Compound  Symmetry  Case  Theory  Volume [A^3/atom]
Sn2Pb3Si3  Cmm2  -1% biaxial strain in the (001) plane  r2SCAN  31